Compound, Symmetry, System, Theory, Remark, Result
ordered In0.25Ga0.5Al0.25Sb, "I-42m, tetragonal", "neutral hydrogen at an interstitial site, 32 atoms/cell", LAK, -, calculated width of the largest electronic gap close to EF 0.407 eV; calculated energy gap between occupied and unoccupied states 0.000 eV
InNiO3, Pnma, -, DFT-PBEsol, doubtful, V/N 10.0 Å³/atom
In3Ag2RhLa3, "P-62m, hexagonal", "(10-10) face, thickness t = 13.0 Å", DFT-PBEsol, -, DOS within ~0.2 eV of EF 0.908 states/eV per atom
Al5In2P3Sb4, "R3m, rhombohedral", -, DFT (LDA), -, formation energy -0.23 eV atom⁻¹
SrTeO4, P2/c, "(010) surface, 12.1 Å film", TPSS, -, electron affinity (EA) 3.06 eV
Ti6CN3, P21/m, -, PET-OMat-S (machine-learned potential), -, VRH shear modulus G 111.9 GPa; aggregate Young's modulus Y (VRH) 282.9 GPa; Voigt-Reuss-Hill Poisson ratio ν_VRH 0.264; longitudinal sound speed in the polycrystalline material 8.329 km/s; isotropic aggregate VS 4.715 km/s; θD from the mean sound velocity 696.5 K
Mg3Y3AuAgCu, P3, -, DFT-PBEsol, -, DOS within ~0.4 eV of EF 0.799 states/eV per atom
Heusler-type Mn3Si, -, "arsenic substitutional on silicon, on 1 of 8 sublattice sites", r²SCAN+rVV10, "doubtful: the cells may be in different spin or electronic states, so their differences needn't come from the stated change", DOS within ~0.4 eV of EF 0.676 states/eV per atom; spin polarisation near the Fermi level 26.67 %; total magnetic moment per cell 57.3 μ_B; highest spin moment of any atom 3.127 μ_B
InMnCsCl6, "P312, trigonal", "(11-20) face, thickness t = 13.1 Å", optB88-vdW, -, electron affinity (EA) 4.18 eV
Mo2Zr2C3, "R3m, rhombohedral", "(11-20) face, thickness t = 7.9 Å", vdW-DF3-opt1, doubtful: it includes the strain energy of another functional's geometry, specific surface energy 2.77 J/m^2
Y6As2SbBi3, P-1, "neutral Y vacancy (next to 3 As and 3 Bi), 36-atom cell, from the pure elements", DFT-PBEsol, -, E_form 4.57 eV
Al4Co2Ru3Nb, "P4mm, tetragonal", "(110) face, thickness t = 6.4 Å", MACE-MPA-0 (machine-learned potential), -, specific surface energy 2.01 J/m^2